With HSE06 hybrid DFT, we obtain for the (100) surface of rock-salt NTb (terminated by NTb over NTb, from the bulk band edges) (remark: 4f levels left out) an ionization potential of 3.68 eV.

With HSE06 hybrid DFT, we obtain for the (001) surface of CaAgF3 (Pnma) (ending in 2 F over F, from the bulk band edges) an ionization potential of 7.25 eV.

Calculations on the (010) surface of double perovskite InNbO6Sr2 (P21/c) (terminated by O over O, from the bulk band edges) with HSE06 hybrid DFT yield an ionization potential of 7.71 eV.

Calculations on the (11-1) surface of UH8C14O6 (C2/m) (terminated by H (out of H2C2) over O, H, C, HC2 (out of H2C2) and C, from the bulk band edges) with r2SCAN+rVV10 yield an ionization potential of 6.79 eV.

Calculations on the (001) surface of Na4OI2 (I4/mmm) (ending in I over Na, from the bulk band edges) with r2SCAN meta-GGA yield an ionization potential of 4.75 eV.

With r2SCAN meta-GGA, we obtain for the (010) surface of Cu3Ga2O18Se6 (P21/c) (terminated by a half-occupied layer of O over Se (out of Se2O), O, O (out of 4 O), 2 Ga (out of CuGa2) and 4 O, from the bulk band edges) an ionization potential of 6.97 eV.

With r2SCAN+rVV10, we obtain for the (010) surface of Ca2ScGaTe5 (Cmc21) (ending in Te over Te, from the bulk band edges) an ionization potential of 5.56 eV.

With HSE06 hybrid DFT, we obtain for the (001) surface of CaCu4O8Sr3 (Pmmm) (terminated by CuO over SrO, CuO, SrO, CuO and CaO, from the bulk band edges) an ionization potential of 6.35 eV.

Calculations on the (001) surface of BaSnS3 (Pnma) (ending in half a plane of S over Sn, S, Ba, S, S, Ba, S, Sn and 2 S, from the bulk band edges) with HSE06 hybrid DFT yield an ionization potential of 6.60 eV.

Calculations on the (001) surface of Ag2B2SSe3 (C2) (terminated by a half-occupied layer of S over B, from the bulk band edges) with r2SCAN meta-GGA yield an ionization potential of 5.87 eV.

With HSE06 hybrid DFT, we obtain for the (100) surface of HfO4Zr (P21/c) (terminated by O over Zr, from the bulk band edges) an ionization potential of 7.58 eV.

With r2SCAN meta-GGA, we obtain for the (11-20) surface of hexagonal H3HoO3 (terminated by 2 H over O and O, from the bulk band edges) (remark: 4f levels left out) an ionization potential of 5.75 eV.

Calculations on the (111) surface of MgSc2O4 (Fd-3m) (ending in half a plane of Sc over Mg, from the bulk band edges) with r2SCAN meta-GGA yield an ionization potential of 4.56 eV.

With r2SCAN+rVV10, we obtain for the (011) surface of K2Na(CO3)(HCO3)·2H2O (Pnma) (terminated by OH over H, from the bulk band edges) an ionization potential of 5.03 eV.

Calculations on the (110) surface of C3N6Sm2 (C2/m) (terminated by CN2 over Sm, from the bulk band edges) with HSE06 hybrid DFT (remark: 4f levels left out) yield an ionization potential of 6.35 eV.

With r2SCAN+U, we obtain for the (001) surface of LaNaNiO6W (P21/m) (terminated by a half-occupied layer of Na2O2 over WO2, from the bulk band edges) an ionization potential of 5.54 eV.

With HSE06 hybrid DFT, we obtain for the (112) surface of MgCdTe2 (P-4m2) (ending in MgCdTe2 over MgCdTe2, from the bulk band edges) an ionization potential of 6.05 eV.

Calculations on the (100) surface of Sb3ScSr3 (P21/c) (terminated by SrSb over Sr, from the bulk band edges) with HSE06 hybrid DFT yield an ionization potential of 4.35 eV.

With r2SCAN meta-GGA, we obtain for the (01-1) surface of CuO7Rb4Si2 (P-1) (terminated by O over Rb, from the bulk band edges) an ionization potential of 3.86 eV.

With r2SCAN+U, we obtain for the (10-2) surface of B2Co2O5 (P-1) (terminated by O over O and Co2B2O, from the bulk band edges) an ionization potential of 6.06 eV.

Calculations on the (20-1) surface of Ba2F8Ru (C2/m) (terminated by F over F and Ba, from the bulk band edges) with r2SCAN meta-GGA yield an ionization potential of 6.76 eV.

Calculations on the (101) surface of Bi2Cu2O2SeTe (P4mm) (terminated by Se over Cu, from the bulk band edges) with r2SCAN meta-GGA yield an ionization potential of 4.82 eV.

Calculations on the (11-1) surface of clinopyroxene CaGe2O6Zn (C2/c) (terminated by Ge over O, from the bulk band edges) with r2SCAN meta-GGA yield an ionization potential of 7.16 eV.

With r2SCAN+rVV10, we obtain for the (102) surface of AsTeY (Pnma) (terminated by a half-occupied layer of As over Te, from the bulk band edges) an ionization potential of 5.44 eV.

With r2SCAN+rVV10, we obtain for the (001) surface of Bi3AsSe3 (P21/m) (ending in BiSe over Se, from the bulk band edges) an ionization potential of 5.01 eV.

With HSE06 hybrid DFT, we obtain for the (110) surface of F6MoNaRb2 (Fm-3m) (terminated by 2 F over Rb2NaMoF2, from the bulk band edges) an ionization potential of 5.59 eV.

Calculations on the (211) surface of CeRu4P12 (Im-3) (ending in P over P, P, P and Ru2P2, from the bulk band edges) with r2SCAN meta-GGA yield an ionization potential of 5.45 eV.

With r2SCAN meta-GGA, we obtain for the (10-12) surface of LaGaTeO6 (P-31c) (ending in 2 O over 2 O and GaTe, from the bulk band edges) an ionization potential of 7.63 eV.

Calculations on the (311) surface of PtSbY (F-43m) (terminated by Pt over Sb, from the bulk band edges) with r2SCAN meta-GGA yield an ionization potential of 4.47 eV.

With r2SCAN+U, we obtain for the (100) surface of ClCsMn2O7V2 (Pma2) (terminated by a half-occupied layer of Mn2Cl over O, from the bulk band edges) an ionization potential of 5.44 eV.

With HSE06 hybrid DFT, we obtain for the (101) surface of chalcopyrite AlAs2Ga (terminated by a half-occupied layer of As over Ga, As and Al, from the bulk band edges) an ionization potential of 5.33 eV.

With HSE06 hybrid DFT, we obtain for the (021) surface of α-PbO2-type GeO2 (Pbcn) (terminated by O over O and Ge, from the bulk band edges) an ionization potential of 9.64 eV.